Computed values

spherocobaltite (cobalt carbonate), evaluated at temperature T = 300 K by r2SCAN+U -> frequency below which heat is carried (50%) 109 cm-1, frequency below which heat is carried (90%) 233 cm-1
cubic VAl$_{10}$ (#227), evaluated at temperature T = 600 K by r²SCAN -> frequency below which heat is carried (50%) 64 cm-1, frequency below which heat is carried (90%) 251 cm-1
monoclinic La$_{3}$AsO$_{3}$ (#12), evaluated at temperature T = 600 K by r²SCAN -> frequency below which heat is carried (50%) 54 cm-1, frequency below which heat is carried (90%) 155 cm-1
GeTa2O6 (Cc), at 600 K by r²SCAN -> frequency below which heat is carried (50%) 50 cm-1, frequency below which heat is carried (90%) 242 cm-1
Pt2SeS (P-4m2), at 300 K by r²SCAN -> frequency below which heat is carried (50%) 50 cm-1, frequency below which heat is carried (90%) 100 cm-1
tetragonal ordered MgSn$_{0.5}$Si$_{0.5}$As$_{2}$ (#82), evaluated at temperature T = 300 K by r2SCAN+rVV10 -> frequency below which heat is carried (50%) 38 cm-1, frequency below which heat is carried (90%) 96 cm-1
monoclinic bismuth nickel manganese oxide (#15), evaluated at temperature T = 600 K by r2SCAN+U -> frequency below which heat is carried (50%) 43 cm-1, frequency below which heat is carried (90%) 231 cm-1
monoclinic SrBOF$_{3}$ (#14), evaluated at temperature T = 600 K by r²SCAN -> frequency below which heat is carried (50%) 139 cm-1, frequency below which heat is carried (90%) 876 cm-1
3C-silicon carbide, evaluated at temperature T = 300 K by r²SCAN -> frequency below which heat is carried (50%) 196 cm-1, frequency below which heat is carried (90%) 370 cm-1
hexagonal Eu$_{4}$OBr$_{6}$ (#186), evaluated at temperature T = 300 K by r2SCAN+rVV10 -> frequency below which heat is carried (50%) 25 cm-1, frequency below which heat is carried (90%) 94 cm-1
monoclinic Ca$_{2}$GaRuO$_{6}$ (#14), evaluated at temperature T = 600 K by r²SCAN -> frequency below which heat is carried (50%) 88 cm-1, frequency below which heat is carried (90%) 219 cm-1
tetragonal ZnInGaTe$_{4}$ (#82), evaluated at temperature T = 300 K by r2SCAN+rVV10 -> frequency below which heat is carried (50%) 31 cm-1, frequency below which heat is carried (90%) 62 cm-1